Computed values

## (101)-oriented alpha-cristobalite SiO2 with 4.9 Q3 Si-OH surface sites per nm², band of the Si-O stretch of OH bonded to Si (mixed with the motion of the slab's own bonds; the lower in wavenumber of 2 such; 2 modes per cell) at the reacting site after the step O-H* + Si(nPr)(OMe)3 → O-Si(nPr)(OMe)2* + MeOH, computational cell 1.6 nm² in area
r2SCAN+rVV10 results
remark: such values missed their lab check in r2SCAN+rVV10; the product may have lower forms
intensity-weighted band center in the harmonic approximation: 907 cm⁻¹
vibrational wavenumber in the harmonic approximation with hydrogen exchanged for deuterium: 915 cm⁻¹

## 3C-SiC (space group F-43m), Sc on Si's site, net spin 1 μB at charge 0 and 0 μB at charge -1
HISS + one-dimensional multiphonon theory with HSE06 coupling results
remark: other routes probably dominate; such values missed their lab check badly, and real capture can be far faster
electron capture cross section by direct multiphonon emission at room temperature for the defect in charge state 0: 1.3e-21 cm²

## (2×1) Si(001) with H termination everywhere else, band of the rock of CH3 bonded to Si (2 modes per cell) at the reacting site after the step SiH3CH3(g) → SiH3* + CH3* (at the two atoms of one dimer (bare Si and bare Si)), computational cell 2.4 nm² in area
rev-vdW-DF2 results
remark: the product may have lower forms
intensity-weighted band center in the harmonic approximation: 763 cm⁻¹

## tungstic oxide (WO3) (space group P2_1/c, No. 14), Ru in an interstitial position, chemical potentials referenced to the elemental phases
rev-vdW-DF2 with HSE06 band edges results
remark: a lower state may be missing; an unsure finite-size correction; not checked against measurements
defect formation energy at mid-gap: -1.95 eV
equilibrium charge state for a mid-gap Fermi level: 5 e

## the reaction HfH(cyclo[CCHCHCHCH])Cp(NH)Cl* → HfHCp(NH)Cl* + cyclo[CCHCHCHCH]* on Hf/N-terminated HfN(100)
rev-vdW-DF2 results
remark: this method missed its lab check; the saddle has no imaginary mode on a rigid slab
activation barrier relative to the adsorbed reactant: 1.72 eV

## reaction CH3OH* + F* → CH3O* + HF* on Rh(111) precovered with 9.9 F per nm², slab area 1.01 × 10⁻¹⁴ cm² per cell
harmonic transition-state theory on RPBE//rev-vdW-DF2 results
log10 of the forward reaction rate per site in s⁻¹ at unit coverages and 200 °C: 5.7
log10 of the forward reaction rate per site in s⁻¹ at unit coverages and 300 °C: 7.1
log10 of the forward reaction rate per site in s⁻¹ at unit coverages and 400 °C: 8.1

## amorphous In-Ga oxide (In:Ga = 3:1), In atom (bonded to 6 O at 2.11 to 2.28 Å), defect-free, quenched sample 5
r2SCAN results
remark: such values missed their lab check, which had only other elements; a learned potential made the glass; the sign means little, as η is near 1
quadrupole coupling constant C_Q of ¹¹⁵In: -180 MHz
quadrupolar asymmetry: 0.94

## deprotonation of [Pt(NH3)3(H2O)]²⁺ in water to give [Pt(NH3)3(OH)]⁺ and H⁺
PBE0-D3(BJ)/SMD//B3LYP-D4 with 12 explicit outer waters results
remark: the same calculation in ωB97M-V/SMD missed its lab check; the method's mean absolute error on like measurements is 2.2 log units
pKa (25 °C): 1.3

## H2 on TaSi2(10-12) with Si termination and an Cl precoverage of 9.2 per nm², slab area 1.53 × 10⁻¹⁴ cm² per cell
rev-vdW-DF2 results
remark: this method missed its lab check on clean surfaces; the surface itself rearranges; the layer rearranges into a lower form than its reference; may include a further rebuilding of the surface; the layer is metastable
E_ads (negative if bound): -0.06 eV
ΔΔE_ads vs. clean surface (positive = weaker binding): 0.00 eV

## bare NiAl(110), ordered monolayer of the carboxylic acid C7HF5O2 (R-COOH → RCOO* + ½ H2, R = pentafluorophenyl), 2.89 molecules per nm², 1 per cell
BEEF-vdW on rev-vdW-DF2 geometries results
remark: this kind of calculation missed its lab check; such changes were mostly too negative
overlayer-induced change in work function ΔW: -0.21 eV

## monoclinic HfO2 (space group P21/c), Nb on Hf's site next to Sr on Hf's site, charge 0, spin 1/2, about C1 symmetry, nucleus: Sr with 7 O at 2.33 to 2.47 Å, part of the defect, 2.37 Å from the atom with the most spin
HSE06 results
remark: this charge is never the stable one
spin density integrated over the atom's Voronoi cell: 0.017 electrons
local s-channel spin population (PAW-sphere projection): 0.007 electrons
l = 1 component of the spin population in the atom's PAW sphere: 0.010 electrons
atomic d spin population ρ_d (PAW sphere): 0.009 electrons
f-projected spin magnetization within the atom's PAW sphere: 0.002 electrons

## amorphous phase of In-Ga-Zn-O with 4:1:1 cation stoichiometry, Zn atom (neighbours O at 1.91, 1.97 and 1.99 Å; H at 1.73 Å; nearest metal In at 2.95 Å; 1.73 Å from the defect) at interstitial H (charge -1; as H on metal; nearest metals Zn at 1.7 Å, In at 1.9 Å, In at 3.1 Å, Zn at 3.2 Å and In at 3.2 Å)
HSE06 on r2SCAN geometries results
remark: such values missed their lab check; a learned potential made the glass; usually not the lowest form at this charge
C_Q (e²qQ/h) of ⁶⁷Zn: -20.0 MHz
quadrupolar asymmetry: 0.71